First-principles data

At the MVS level, LuNa2GaS4 (space group I-4, no. 82) shows a mean electron mass of 0.73 electron masses.

At the N12 level, PbCd2Se3 (space group Imm2) (on the lattice of PbCd2S3) shows a calculated band gap of 1.41 eV.

At the LDA level, Sc2B (space group P-3m1) (on the lattice of Sc2C) shows a calculated band gap of 0.00 eV.

According to mBEEF, Zn2HfO4 (space group C2/m, no. 12) has a hole mass (harmonic mean over directions) of 1.058 m_e.

According to HSEsol, La3Zn3SiGe2 (space group R32, no. 155) has a calculated band gap of 0.00 eV.

At the HSE06 level, CsAcSeTe (space group R3m) shows a calculated band gap of 2.69 eV.

According to LDA, Ti4Cr (space group I4/m, no. 87) (in the unit cell of V4Cr) has a calculated band gap of 0.00 eV.

According to HSE06, AlB2-type ZrB2 (-2.4% axial strain in the [1-100] direction) has a lowest optical phonon at the zone centre (negative if imaginary) of 464.6 cm⁻¹.